{"compound": "Nb3Mo2Ru intermetallic", "system": "film with its surfaces parallel to the (010) planes, ~14 Å slab cut parallel to {110} of the cubic parent structure, with Ag occupying the outermost Ru sites", "method": "DFT-PBEsol", "avg. NN distance r_NN [Å]": 2.703, "distance between the outermost atomic planes [Å]": 11.39, "d_NN between a substituted site and the rest of the film [Å]": 2.838}
{"compound": "lithium strontium copper oxide LiSr2CuO4", "space_group": "P4/mmm, no. 123", "system": "potassium-for-lithium substitution, 1 out of 4", "method": "DFT-HSE06", "remark": "doubtful", "calculated largest gap near E_F [eV]": 1.735}
{"compound": "CrB-type niobium monoboride", "system": "aluminum-for-boron substitution, 1 out of 14", "method": "DFT-r2SCAN", "substitution energy [eV]": 2.60}
{"compound": "BaCuO2", "space_group": "P3121", "system": "neutral He interstitial, 36-atom cell", "method": "mBEEF", "average DOS within approximately ±0.4 eV of the Fermi level [states/eV per atom]": 0.487}
{"compound": "α-Li2IrO3", "space_group": "C2/m", "method": "SevenNet-l3i5 (machine-learned potential)", "formation energy [eV per atom]": -1.37}
{"compound": "Hg2Ge2PAs3", "space_group": "C2, no. 5", "method": "r2SCAN-L", "formation energy [eV per atom]": 0.05}
{"compound": "hafnium zirconium tantalum sulfide Hf2ZrTaS8", "space_group": "P2/m, no. 10", "system": "neutral missing sulfur atom (site 3 of 4), 24-atom host supercell, chemical potentials taken from the elemental phases", "method": "rev-vdW-DF2", "remark": "doubtful: it includes the strain energy of another functional's geometry", "E_f [eV]": 4.38}
{"compound": "scandium rhodium silicide ScRh3Si7", "space_group": "R-3c, no. 167", "system": "lead-for-silicon substitution (9-fold site), 1 out of 28", "method": "DFT-r2SCAN", "substitution energy [eV]": 2.57}